DFT results

[PBEsol on HSE06 geometries] Si, complex of substitutional gold and substitutional nitrogen, charge 0, spin 1, about C3v symmetry, nucleus: Si with 4 Si at 2.34 to 2.36 Å, 3.82 Å from the atom with the most spin, mean of 3 alike (remark: the ground state is unsure): ∫(ρ↑ − ρ↓) dV over the atom's Voronoi cell = 0.010 electrons